Simulation summary

intermetallic CrFePd<sub>3</sub>Pt<sub>3</sub> (Amm2) by GGA-PBEsol => formation energy -0.1 eV per atom
Rb<sub>2</sub>TeCl<sub>4</sub>I<sub>2</sub> (I4/m) by PET-MAD-S 1.6 (machine-learned potential) => formation energy -1.3 eV per atom